Zr₅RuSb₃ in P6₃/mcm, no. 193 was studied in r2SCAN meta-GGA, where its magnetic moment equals 0.0 μB/atom.

Within r2SCAN meta-GGA, LaTcAsO in P4/nmm, no. 129 is found to have a crystallographic density D_x of 7.35 g/cm3, an atomization energy per atom of 5.96 eV/atom and a density of states at the Fermi level of 0.293 per eV per atom.

Within r2SCAN meta-GGA, 2H-MoSeS is found to have a m_h* along the heaviest direction of 1.00 m0, a separation ΔE between the top valence band and the next lower band at the hole band edge of 0.71 eV, a minimum energy separation to the next conduction band for states near the CBM of 0.00 eV, a closest approach in energy of the top valence band to the next lower band around the VBM of 0.33 eV and an average effective mass of the heavier carrier of 0.95 m0.

Nb₄CuSi in P4/mcc, no. 124 was studied in r2SCAN meta-GGA, where its ΔH_f equals -0.3 eV/atom.

Within r2SCAN meta-GGA, Y2NiGa3 in P3m1 is found to have a calculated band gap of 0.0 eV.

LuHBr in P4/nmm, no. 129 was studied in r2SCAN+rVV10, where its lowest principal plasma energy equals 1.27 eV, its solar absorptance of a flat surface equals 68 %, its −ε_1/ε_2 at 633 nm equals 0.00, its R(633 nm) equals 26 % and its luminous transmittance T_lum at a film thickness of 10 nm equals 51 %.

Cd₂Mn₃O₈ in C2/m, no. 12 was studied in r2SCAN+U, where its electron effective mass m* equals 1.65 m0.

Within HSE06 hybrid DFT, Hg₃In₂Se₆ in R3, no. 146 is found to have a calculated band gap of 0.9 eV.